First-principles data

| compound | case | method | remark | result |
|---|---|---|---|---|
| gaseous AlH(N(CH3)2)2 | 10 Pa in 100 Pa of N2 | unimolecular rate theory on PBE0-D3(BJ) | the same calculation in ωB97M-V missed its lab check on main-group rates | base-10 logarithm of the total one-step unimolecular dissociation rate in s⁻¹ at 100 °C -11.0; base-10 logarithm of the total one-step unimolecular dissociation rate in s⁻¹ at 200 °C -5.8; base-10 logarithm of the total one-step unimolecular dissociation rate in s⁻¹ at 300 °C -2.5; base-10 logarithm of the total one-step unimolecular dissociation rate in s⁻¹ at 400 °C -0.1; temperature for a total one-step unimolecular decomposition rate of 0.01 s⁻¹ 315 °C |
| gaseous Ti(N(CH3)2)2Cl2 | 10 Pa in N2 carrier gas at 100 Pa | unimolecular rate theory on PBE0-D3(BJ) | the same calculation in ωB97M-V missed its lab check on main-group rates | base-10 logarithm of the total one-step unimolecular dissociation rate in s⁻¹ at 100 °C -11.0; base-10 logarithm of the total one-step unimolecular dissociation rate in s⁻¹ at 200 °C -4.7; base-10 logarithm of the total one-step unimolecular dissociation rate in s⁻¹ at 300 °C -1.2; base-10 logarithm of the total one-step unimolecular dissociation rate in s⁻¹ at 400 °C 0.9; temperature for a total one-step unimolecular decomposition rate of 0.01 s⁻¹ 270 °C |
| gaseous Al(N(CH3)2)2(acac) | 10 Pa in 100 Pa of N2, acac: acetylacetonate | unimolecular rate theory on ωB97M(2)//PBE0-D3(BJ) | the same calculation in ωB97M-V missed its lab check on main-group rates | base-10 logarithm of the total one-step unimolecular dissociation rate in s⁻¹ at 100 °C -6.2; base-10 logarithm of the total one-step unimolecular dissociation rate in s⁻¹ at 200 °C -2.1; base-10 logarithm of the total one-step unimolecular dissociation rate in s⁻¹ at 300 °C 0.5; base-10 logarithm of the total one-step unimolecular dissociation rate in s⁻¹ at 400 °C 2.3; temperature for a total one-step unimolecular decomposition rate of 0.01 s⁻¹ 200 °C |
| gaseous SiCl3N(C(CH3)(NCH3))(CH3) | 10 Pa in N2 carrier gas at 100 Pa | unimolecular rate theory on ωB97M-V//PBE0-D3(BJ) | this method missed its lab check on main-group rates; faster routes may be missing | base-10 logarithm of the total one-step unimolecular dissociation rate in s⁻¹ at 100 °C -23.6; base-10 logarithm of the total one-step unimolecular dissociation rate in s⁻¹ at 200 °C -16.0; base-10 logarithm of the total one-step unimolecular dissociation rate in s⁻¹ at 300 °C -11.0; base-10 logarithm of the total one-step unimolecular dissociation rate in s⁻¹ at 400 °C -7.4; temperature for a total one-step unimolecular decomposition rate of 0.01 s⁻¹ 590 °C |
| gaseous SiHF3 | 10 Pa in 100 Pa of N2 | unimolecular rate theory on r2SCAN-D4//PBE0-D3(BJ) | the same calculation in ωB97M-V missed its lab check on main-group rates | base-10 logarithm of the total one-step unimolecular dissociation rate in s⁻¹ at 100 °C -35.0; base-10 logarithm of the total one-step unimolecular dissociation rate in s⁻¹ at 200 °C -24.6; base-10 logarithm of the total one-step unimolecular dissociation rate in s⁻¹ at 300 °C -17.9; base-10 logarithm of the total one-step unimolecular dissociation rate in s⁻¹ at 400 °C -13.2 |
| gaseous Al(N(CH3)2)2Cp | 10 Pa in N2 carrier gas at 100 Pa | unimolecular rate theory on ωB97M-V//PBE0-D3(BJ) | this method missed its lab check on main-group rates | base-10 logarithm of the total one-step unimolecular dissociation rate in s⁻¹ at 100 °C -12.1; base-10 logarithm of the total one-step unimolecular dissociation rate in s⁻¹ at 200 °C -6.8; base-10 logarithm of the total one-step unimolecular dissociation rate in s⁻¹ at 300 °C -3.3; base-10 logarithm of the total one-step unimolecular dissociation rate in s⁻¹ at 400 °C -0.8; temperature for a total one-step unimolecular decomposition rate of 0.01 s⁻¹ 345 °C |
| gaseous AlH(CH3)I | 10 Pa in 100 Pa of N2 | unimolecular rate theory on ωB97M(2)//PBE0-D3(BJ) | the same calculation in ωB97M-V missed its lab check on main-group rates; faster routes may be missing | base-10 logarithm of the total one-step unimolecular dissociation rate in s⁻¹ at 100 °C -24.4; base-10 logarithm of the total one-step unimolecular dissociation rate in s⁻¹ at 200 °C -16.6; base-10 logarithm of the total one-step unimolecular dissociation rate in s⁻¹ at 300 °C -11.4; base-10 logarithm of the total one-step unimolecular dissociation rate in s⁻¹ at 400 °C -7.8; temperature for a total one-step unimolecular decomposition rate of 0.01 s⁻¹ 660 °C |
| gaseous Zn(C2H5)F | 10 Pa in N2 carrier gas at 100 Pa | unimolecular rate theory on PBE0-D3(BJ) | the same calculation in ωB97M-V missed its lab check on main-group rates | base-10 logarithm of the total one-step unimolecular dissociation rate in s⁻¹ at 100 °C -19.3; base-10 logarithm of the total one-step unimolecular dissociation rate in s⁻¹ at 200 °C -12.3; base-10 logarithm of the total one-step unimolecular dissociation rate in s⁻¹ at 300 °C -7.6; base-10 logarithm of the total one-step unimolecular dissociation rate in s⁻¹ at 400 °C -4.3; temperature for a total one-step unimolecular decomposition rate of 0.01 s⁻¹ 495 °C |
| gaseous Al(N(CH3)2)2Br | 10 Pa in N2 carrier gas at 100 Pa | unimolecular rate theory on r2SCAN-D4//PBE0-D3(BJ) | the same calculation in ωB97M-V missed its lab check on main-group rates | base-10 logarithm of the total one-step unimolecular dissociation rate in s⁻¹ at 100 °C -8.9; base-10 logarithm of the total one-step unimolecular dissociation rate in s⁻¹ at 200 °C -4.1; base-10 logarithm of the total one-step unimolecular dissociation rate in s⁻¹ at 300 °C -1.0; base-10 logarithm of the total one-step unimolecular dissociation rate in s⁻¹ at 400 °C 1.2; temperature for a total one-step unimolecular decomposition rate of 0.01 s⁻¹ 265 °C |
| gaseous Al(N(CH3)2)(CH3)2 | 10 Pa in N2 carrier gas at 100 Pa | unimolecular rate theory on r2SCAN-D4//PBE0-D3(BJ) | the same calculation in ωB97M-V missed its lab check on main-group rates | base-10 logarithm of the total one-step unimolecular dissociation rate in s⁻¹ at 100 °C -8.1; base-10 logarithm of the total one-step unimolecular dissociation rate in s⁻¹ at 200 °C -3.3; base-10 logarithm of the total one-step unimolecular dissociation rate in s⁻¹ at 300 °C -0.3; base-10 logarithm of the total one-step unimolecular dissociation rate in s⁻¹ at 400 °C 1.8; temperature for a total one-step unimolecular decomposition rate of 0.01 s⁻¹ 240 °C |
| gaseous Al(Me-amd)(C2H5)2 | 10 Pa in 100 Pa of N2, Me-amd: N,N'-dimethylacetamidinate | unimolecular rate theory on r2SCAN-D4//PBE0-D3(BJ) | the same calculation in ωB97M-V missed its lab check on main-group rates | base-10 logarithm of the total one-step unimolecular dissociation rate in s⁻¹ at 100 °C -13.8; base-10 logarithm of the total one-step unimolecular dissociation rate in s⁻¹ at 200 °C -8.1; base-10 logarithm of the total one-step unimolecular dissociation rate in s⁻¹ at 300 °C -4.4; base-10 logarithm of the total one-step unimolecular dissociation rate in s⁻¹ at 400 °C -1.7; temperature for a total one-step unimolecular decomposition rate of 0.01 s⁻¹ 385 °C |
| gaseous Al(iPr-amd)(C2H5)2 | 10 Pa in 100 Pa of N2, iPr-amd: N,N'-diisopropylacetamidinate | unimolecular rate theory on PBE0-D3(BJ) | the same calculation in ωB97M-V missed its lab check on main-group rates | base-10 logarithm of the total one-step unimolecular dissociation rate in s⁻¹ at 100 °C -16.9; base-10 logarithm of the total one-step unimolecular dissociation rate in s⁻¹ at 200 °C -10.6; base-10 logarithm of the total one-step unimolecular dissociation rate in s⁻¹ at 300 °C -6.5; base-10 logarithm of the total one-step unimolecular dissociation rate in s⁻¹ at 400 °C -3.4; temperature for a total one-step unimolecular decomposition rate of 0.01 s⁻¹ 450 °C |
| gaseous AlHF2 | 10 Pa in N2 carrier gas at 100 Pa | unimolecular rate theory on ωB97M(2)//PBE0-D3(BJ) | the same calculation in ωB97M-V missed its lab check on main-group rates | base-10 logarithm of the total one-step unimolecular dissociation rate in s⁻¹ at 100 °C -31.3; base-10 logarithm of the total one-step unimolecular dissociation rate in s⁻¹ at 200 °C -22.2; base-10 logarithm of the total one-step unimolecular dissociation rate in s⁻¹ at 300 °C -16.3; base-10 logarithm of the total one-step unimolecular dissociation rate in s⁻¹ at 400 °C -12.3 |
| gaseous SiBr3CH3 | 10 Pa in 100 Pa of N2 | unimolecular rate theory on PBE0-D3(BJ) | the same calculation in ωB97M-V missed its lab check on main-group rates | base-10 logarithm of the total one-step unimolecular dissociation rate in s⁻¹ at 100 °C -29.9; base-10 logarithm of the total one-step unimolecular dissociation rate in s⁻¹ at 200 °C -20.5; base-10 logarithm of the total one-step unimolecular dissociation rate in s⁻¹ at 300 °C -14.1; base-10 logarithm of the total one-step unimolecular dissociation rate in s⁻¹ at 400 °C -9.5; temperature for a total one-step unimolecular decomposition rate of 0.01 s⁻¹ 675 °C |
| gaseous Al(C2H5)2(dmap) | 10 Pa in 100 Pa of N2, dmap: 1-dimethylamino-2-propoxide | unimolecular rate theory on PBE0-D3(BJ) | the same calculation in ωB97M-V missed its lab check on main-group rates | base-10 logarithm of the total one-step unimolecular dissociation rate in s⁻¹ at 100 °C -15.1; base-10 logarithm of the total one-step unimolecular dissociation rate in s⁻¹ at 200 °C -9.2; base-10 logarithm of the total one-step unimolecular dissociation rate in s⁻¹ at 300 °C -5.3; base-10 logarithm of the total one-step unimolecular dissociation rate in s⁻¹ at 400 °C -2.5; temperature for a total one-step unimolecular decomposition rate of 0.01 s⁻¹ 420 °C |
| gaseous Zn(C2H5)Cl | 10 Pa in 100 Pa of N2 | unimolecular rate theory on r2SCAN-D4//PBE0-D3(BJ) | the same calculation in ωB97M-V missed its lab check on main-group rates | base-10 logarithm of the total one-step unimolecular dissociation rate in s⁻¹ at 100 °C -16.1; base-10 logarithm of the total one-step unimolecular dissociation rate in s⁻¹ at 200 °C -10.0; base-10 logarithm of the total one-step unimolecular dissociation rate in s⁻¹ at 300 °C -5.9; base-10 logarithm of the total one-step unimolecular dissociation rate in s⁻¹ at 400 °C -3.0; temperature for a total one-step unimolecular decomposition rate of 0.01 s⁻¹ 440 °C |